DFT results

Compound  Space group  Method  Result
Bi3In3Zr10  P-62m, hexagonal  r2SCAN+rVV10, with independent particles  imaginary part of the film's refractive index at 193 nm 2.23; thin-film refractive index (n) at λ = 193 nm 1.87
Ga3AlP4  I-42m  r2SCAN with the gap of HSE06, with independent particles  largest principal refractive index at 1550 nm 2.94